Simulation summary

rutile O$_{2}$Sn, aluminum replacing tin paired with fluorine replacing oxygen (AlSn–FO), charge +1, spin 1/2, about Cs symmetry, nucleus: Sn with 6 O at 2.06 to 2.07 Å, 4.62 Å from the atom with the most spin by PBEsol on HSE06 geometries (remark: the isotropic part lacks core polarization) -> isotropic ¹¹⁹Sn hyperfine coupling a 29.0 MHz, axial ¹¹⁹Sn hyperfine coupling b (A∥ = a + 2b) 0.42 MHz